Calculated properties

harmonic transition-state theory on rev-vdW-DF2 predicts that the reaction Cu(hfac)(vtms)* → Cu(CF3C(O)CC(CF3)O)(vtms)* + H* on Al-terminated θ-CuAl2(001) precovered with 5.5 C2H5 per nm² (1.83 nm² cell, hfac: hexafluoroacetylacetonate, vtms: vinyltrimethylsilane, SiC5H12) (remark: this method missed its lab check on clean surfaces' barriers; the surface itself rearranges; it may split as it lands; the layer rearranges into a higher form than its reference, and a lower one may exist; may be too fast, as any rise to the separated fragments isn't counted) has a log10 of the rate constant of the forward reaction in s⁻¹ at 200 °C of -20.9, a log10 of the rate constant of the forward reaction in s⁻¹ at 300 °C of -15.4 and a log10 of the rate constant of the forward reaction in s⁻¹ at 400 °C of -11.5. harmonic transition-state theory on r2SCAN+rVV10//rev-vdW-DF2 predicts that the reaction Ir(EtCp)(CO)2* + O* → Ir(EtCp)(CO)* + CO2* on Ir(111) precovered with 7.4 O per nm² (1.61 nm² cell) (remark: the same calculation in rev-vdW-DF2 missed its lab check on clean surfaces' barriers; may be too fast, as any rise to the separated fragments isn't counted) has a log₁₀(k1/s⁻¹), forward step, per site with θ = 1 for each adsorbed reactant, T = 200 °C of -7.1, a log₁₀(k1/s⁻¹), forward step, per site with θ = 1 for each adsorbed reactant, T = 300 °C of -3.6 and a log₁₀(k1/s⁻¹), forward step, per site with θ = 1 for each adsorbed reactant, T = 400 °C of -1.1.